Calculated properties

formula; space group; system; method; remark; result
titanium niobium germanide Ti2NbGe6; C222, orthorhombic; -; PBEsol; -; B0 139 GPa
Ti-Rh compound Ti2Rh3; I4/mmm, tetragonal; (001) face, 22.4 Å thick layer; rev-vdW-DF2; -; calculated VBM–CBM gap 0.0 eV
lanthanum platinum silicide La2PtSi2; C2/m, monoclinic; neutral H in an interstitial position, 30-site supercell; BEEF-vdW; doubtful: the average over energy may be far from the value at the Fermi level itself, and can even change the other way; average DOS within approximately ±0.4 eV of the Fermi level 0.617 states/eV per atom
barium rhodium boride BaRhB; P4/nmm, tetragonal; (100) face, 9.7 Å thick layer; PBEsol; -; work function 2.9 eV
lanthanum platinum iodide LaPtI; -; Te at the I position in a sheet, 1 of 8 replaced; HISS; doubtful; E_vac − E_VBM 4.9 eV
Au-Cu compound AuCu4; Immm, orthorhombic; neutral Cu monovacancy (next to 1 Au and 11 Cu), supercell size: 35 atoms, chemical potential limit: Cu-rich; PET-OMAD-S (machine-learned potential); -; defect formation enthalpy ΔHf 1.2 eV
Ni-Al compound Ni5Al; P-62m, hexagonal; (10-10) face, 14.9 Å thick layer; HISS; -; "average DOS within approximately ±0.2 eV of the Fermi level 0.215 states/eV per atom; degree of spin polarisation around EF 5.11 %; maximum spin magnetic moment on a single atom 0.951 μ_B"
lithium praseodymium germanide LiPrGe; P-62m, hexagonal; (10-10) face, 6.2 Å thick layer; PBEsol; -; net spin moment 0.7 μB/atom
Cs5Nb2S4Cl9; Immm; Ti substituting for Nb, 1 in 4; r²SCAN+rVV10; -; "M_tot per cell 1 μ_B; maximum spin magnetic moment on a single atom 0.428 μ_B"
CV2; Pbcn, orthorhombic; (110) face, 10.6 Å thick layer; TASK; -; average DOS within approximately ±0.2 eV of the Fermi level 0.621 states/eV per atom
V-Fe compound V11Fe; Immm, orthorhombic; (001) face, 18.6 Å thick layer; BEEF-vdW; doubtful: it includes the strain energy of another functional's geometry; surface energy σ 2.7 J m⁻²
Sr6SiGeO2; Pmn21, orthorhombic; -; rMS-RPBEl; doubtful: it includes the strain energy of another functional's geometry; E_f -1.3 eV per atom
strontium zinc gallium germanide Sr2ZnGa4Ge3; P-4m2, tetragonal; neutral Zn self-interstitial, supercell size: 40 atoms, reference: pure elements; PBEsol; -; defect formation enthalpy ΔHf 1.8 eV
Nb3As2P; Imm2, orthorhombic; neutral Nb monovacancy (site 2 of 4), supercell size: 36 atoms, reference: pure elements; SevenNet-0 (machine-learned potential); -; defect formation enthalpy ΔHf 2.1 eV
Mg8SiSn3; -; film, in (111) orientation,, about 12 Å thick, with zinc in place of the outermost magnesium; r2SCAN; doubtful: so small a gap may close between the k-points; calculated VBM–CBM gap 0.1 eV
ruthenium zinc oxide Ru2ZnO6; P42/mnm, tetragonal; -; r²SCAN+SOC; doubtful: the average over energy may be far from the value at the Fermi level itself, and can even change the other way; average DOS within approximately ±0.4 eV of the Fermi level 0.558 states/eV per atom
Ta-Mo compound TaMo8; I4/mmm, tetragonal; Pb at the Mo position (next to 6 Mo and 2 Ta), 1 of 24 replaced; r²SCAN+SOC; -; substitution energy E_sub 2.6 eV
Hf5ZrVSb2; Amm2; -; WC; doubtful: it includes the strain energy of another functional's geometry; mixing energy relative to Zr6VSb2 and Hf6VSb2 in the P-62m structure 11.82 meV atom⁻¹
CoCuSn4; P4/mmm; -; r2SCAN; -; average DOS within approximately ±0.2 eV of the Fermi level 0.392 states/eV per atom
Zr3ZnN; Cmcm; (110) surface, 6.4 Å film; HSE06; doubtful: it includes the strain energy of another functional's geometry; surface energy σ 2.2 J m⁻²
Hf-Ti-Cu compound HfTi3Cu2; P4mm, tetragonal; (110) face, 4.2 Å thick layer; r2SCAN; -; surface energy σ 2.0 J m⁻²
BaScAuTe3; Cmcm; (110) surface, 12.5 Å film; LDA; doubtful: the cells may differ in a second way, such as a distortion that only some of them made, so their differences needn't come from the stated change; electron affinity (EA) 4.2 eV
Hf6AgSb2; P-62m; (10-10) surface, 20.0 Å film; PBEsol; -; surface energy σ 1.8 J m⁻²
Cd4MgHgZn2Te8; Imm2, orthorhombic; -; MN12-SX; -; calculated VBM–CBM gap 1.4 eV
Mo-Ag compound Mo3Ag; Cmmm, orthorhombic; -; PBEsol; -; lowest Γ-point phonon frequency excluding acoustic modes (imaginary reported as negative) 23.31 1/cm
Co-Pt-Ni compound Co4PtNi; Pmm2, orthorhombic; (110) face, 8.2 Å thick layer; PBEsol; -; work function 5.2 eV
tantalum niobium tungsten carbide TaNb2WC4; R3m, rhombohedral; (11-20) face, 7.8 Å thick layer; HSE06; -; work function 4.0 eV
tantalum niobium carbide TaNbC2; I41/amd, tetragonal; (001) face, 11.1 Å thick layer; r²SCAN+SOC; -; average DOS within approximately ±0.2 eV of the Fermi level 0.339 states/eV per atom
Ti3GeN; Cmcm, orthorhombic; neutral Ti monovacancy (15-fold site), 30-site supercell; PBEsol; -; average DOS within approximately ±0.4 eV of the Fermi level 0.617 states/eV per atom
Ir-Rh compound Ir8Rh; I4/mmm, tetragonal; (100) face, 8.1 Å thick layer; HISS; doubtful: it includes the strain energy of another functional's geometry; surface energy σ 3.5 J m⁻²
Cr-Mn compound Cr5Mn; -; film, in (100) orientation,, approx. thickness: 13 Å, orientation: {100} (parent cubic basis), substitution: Mo for outermost Cr; PBEsol+DMFT; -; "largest screened d-shell local moment in the paramagnetic phase 0.396 μ_B; maximum instantaneous local moment of a d shell 2.010 μ_B; quasi-particle mass in units of the bare band mass 1.264"
NiPo; P63/mmc; -; PBEsol; without LO-TO splitting; highest phonon wavenumber at q = 0 (without LO–TO splitting) 192 1/cm